Calculated properties

[r2SCAN+rVV10] Nb(110) with adsorbed CO and no other surface species or termination layer, molecular adsorption, coverage 0.81 nm⁻²: surface deformation energy = 0.25 eV, energy cost of distorting the adsorbate from its free geometry to its adsorbed geometry = 1.74 eV, interaction term of the adsorption energy, with adsorbate and surface in their deformed geometries = -5.04 eV, dispersion component of the adsorption energy from the nonlocal correlation functional = -0.19 eV, zero-point energy change upon adsorption (ΔZPE) = 0.05 eV, highest normal-mode wavenumber of the adsorbate in the harmonic approximation = 1115 cm⁻¹
[r2SCAN+rVV10] Zr(NEtMe)4 adsorbed on GaN(0001), with OH on three in four of the top Ga atoms and H2O on the rest, molecular adsorption, coverage 0.95 nm⁻² (remark: the slab has an unscreened polarization field; the surface is metastable, as it has a lower form; at best metastable, as a reacted form is lower in r2SCAN+rVV10): surface deformation energy = 0.55 eV, energy cost of distorting the adsorbate from its free geometry to its adsorbed geometry = 1.15 eV, interaction term of the adsorption energy, with adsorbate and surface in their deformed geometries = -2.71 eV, dispersion component of the adsorption energy from the nonlocal correlation functional = -1.07 eV